Q: What does r²SCAN give for Ba2MnZnO2SeS (P3m1, #156) ((0001)-layered antiferromagnetic order) (remark: doubtful)?
A: The theoretical smallest direct gap is 1.044 eV.

Q: What does SevenNet-0 (machine-learned potential) give for Nb3Si4C7 (R3m, #160)?
A: The elastic constant C44 is 46.38 GPa, the Poisson's ratio (Hill average) is 0.346, the longitudinal speed of sound in a polycrystal is 7.981 km/s, the transverse speed of sound in a polycrystal is 3.875 km/s and the elastic Debye temperature is 565.4 K.

Q: What does GGA-PBEsol give for cesium manganese fluoride (Cs2MnF5) (P4/mmm, #123) (under biaxial strain of +0.5% in the (001) plane) (remark: not the ground state)?
A: The volume is 21.2 Å³ per atom.

Task: estimate the GGA-PBEsol result for gamma titanium monoaluminide.
Answer: density of states within about 0.2 eV of the Fermi level 0.914 states/eV per atom and mean Fermi velocity 3.665 10⁵ m/s